First-principles data

a-In–Ga–Zn–O with cation ratio In:Ga:Zn = 1:1:4, random O atom, defects: none by r2SCAN with a full core hole (remark: such values missed their lab check; a learned potential made the glass) -> O K-edge XAS leading-edge position at a cross section of 0.25 Mb, averaged across the 4 absorbing atoms each bonded to 1 In, 1 Ga and 1 Zn, with 1 eV broadening and energies calibrated to the measured ZnO peak 531.83 eV, O K-edge XANES onset at 0.25 Mb (mean of the 4 sites with 1 In and 3 Zn nearest neighbours, broadened by 1 eV, energy scale aligned to the measured ZnO peak) 532.05 eV, photon energy at which the O K-edge absorption cross-section rises to 0.25 Mb (mean of the 4 sites where the absorber is bonded to 4 Zn, 1 eV broadening, calibrated on the experimental ZnO peak) 532.20 eV, O K-edge XAS centroid (528–548 eV, 1 eV broadening, calibrated to the measured ZnO peak, averaged over 32 sites) 538.55 eV, lowest O K-edge XAS centroid among 32 sites (528–548 eV window, 1 eV broadening, aligned to the experimental peak of ZnO) 537.55 eV, maximum over 32 sites of the intensity-weighted mean energy of the O K-edge absorption in the 528–548 eV range, with 1 eV broadening and calibration to the measured ZnO peak 539.00 eV
beta-Ga2O3, gallium lattice site with octahedral coordination by HSE06 hybrid DFT -> on-site force constant of Ga along the softest direction 13.3 eV/Å², intermediate principal on-site spring constant k_mid of gallium 17.4 eV/Å², largest eigenvalue of the on-site force-constant matrix of Ga 19.4 eV/Å²
gas-phase dissociation Hf(NH2)3(NMe2) → Hf(NH2)2(NMe2) + NH2 by PBE0-D3(BJ)//ωB97X-D3(BJ) (remark: not checked against measurements) -> bond dissociation energy at 0 K 4.40 eV
3C-GaP, Zn on the Ga site (Zn_Ga), defect charge -1, concentration 1e20 cm⁻³, carrier-phonon scattering not included by PBEsol (partly with r2SCAN force constants) + T-matrix and Boltzmann transport (remark: the same calculation in r2SCAN missed its lab check on dopants that give free carriers; the defect's scattering is probably a little low) -> mean phonon-defect scattering rate at 0.5 THz (force-constant perturbation only) 0.0012 ns⁻¹, mean phonon-defect scattering rate at 1 THz (force-constant perturbation only) 0.021 ns⁻¹, mean phonon-defect scattering rate at 1.5 THz (force-constant perturbation only) 0.15 ns⁻¹, mean phonon-defect scattering rate at 2 THz (force-constant perturbation only) 1.1 ns⁻¹, mean phonon-defect scattering rate at 3 THz (force-constant perturbation only) 12 ns⁻¹